At the r2SCAN level, the Cd_Nb defect in niobium disilicide (NbSi2) in P6222 (remark: not checked against measurements) shows a heat of solution of cadmium (references: bulk Cd and bulk Nb) of 4.62 eV.
At the HSE06 level, a nearest-neighbor Mg_Hf–Mg_Hf pair in monoclinic hafnium oxide (lowest-energy configuration for each charge state) (remark: not checked against measurements) shows a relaxation volume ΔV_rel of the -2 charge state, Fermi energy at the valence band edge of -0.2 Å³, a relaxation volume at charge -2, Fermi level at the bottom of the conduction band of -0.3 Å³, a strain derivative of the defect formation energy, dE_f/dε, for biaxial tension in the (001) plane, q = -2, EF at the VBM of -46 meV/% and a ∂E_form/∂ε for [100] uniaxial loading with free lateral relaxation, tensile strain positive, charge -2, Fermi energy at the VBM of -94 meV/%.
At the r²SCAN+rVV10//rev-vdW-DF2 level, the reaction AlH(CH3)2* → AlH(CH3)* + CH3* on Al-terminated Al3Ti(110) precovered with 10.0 Cl per nm² (1.4 nm² cell) (remark: the same calculation in rev-vdW-DF2 missed its lab check on clean surfaces' barriers; the layer has a lower arrangement that the search missed; the surface itself rearranges; may include a further rebuilding of the surface; any barrier to entering the layer is left out; only an estimate, as no saddle converged; the top lies below the separated reactants or products) shows a TS energy vs. gas-phase reactant of -0.36 eV.
At the PBEsol level, N on Se's site next to Ta on W's site in 2H-WSe2 in P63/mmc (2H polytype, at the measured lattice, charge 0, Cs symmetry) shows an average distance between the defect N atom and 2 neighboring W atoms of 1.989 Å.